Simulation summary

* Ni5Ga2Sb(100) surface in I4/mmm, No. 139, 7.5 Å slab: DFT-LDA (remark: doubtful: it includes the strain energy of another functional's geometry) surface energy σ 1.82 J/m²
* AuCrTe2(11-20) surface in R-3m, No. 166, 3.9 Å slab: r2SCAN meta-GGA surface energy σ 0.39 J/m²
* Hf3Zr2C2N3(110) surface in I4mm, No. 107, 6.8 Å slab: SOGGA (remark: doubtful: it includes the strain energy of another functional's geometry) surface energy σ 1.85 J/m²
* GaAlB2P4(010) surface in Cm, No. 8, 5.2 Å slab: optB88-vdW (remark: doubtful: it includes the strain energy of another functional's geometry) surface energy σ 1.16 J/m²
* WCr(110) surface in Pm-3m, No. 221, 6.4 Å slab: DFT-LDA (remark: doubtful: it includes the strain energy of another functional's geometry) surface energy σ 3.71 J/m²
* TaVGe(010) surface in Pnma, No. 62, 5.1 Å slab: r2SCAN meta-GGA surface energy σ 2.65 J/m²
* Ti2TaNi(110) surface in P4/mmm, No. 123, 6.3 Å slab: MACE-MPA-0 (machine-learned potential) surface energy σ 1.93 J/m²
* FeCo3Ni8(10-10) surface in P-31m, No. 162, 3.7 Å slab: DFT-LDA (remark: doubtful: it includes the strain energy of another functional's geometry) surface energy σ 3.50 J/m²
* CdHg4Te5(100) surface in Imm2, No. 44, 9.2 Å slab: PET-MAD-S 1.6 (machine-learned potential) (remark: doubtful: the cells may differ in a second way, such as a distortion that only some of them made, so their differences needn't come from the stated change) surface energy σ 0.20 J/m²
* RbKAg2Te2 in P-3m1, (11-20) surface, 9.5 Å film: HSE06 hybrid DFT surface energy σ 0.30 J/m²
* niobium diarsenide(100) surface in C2/m, No. 12, 12.2 Å slab: rev-vdW-DF2 (remark: doubtful: it includes the strain energy of another functional's geometry) surface energy σ 1.68 J/m²
* FePd6Zn5(100) surface in C2/m, No. 12, 6.5 Å slab: PET-OMat-S (machine-learned potential) surface energy σ 1.06 J/m²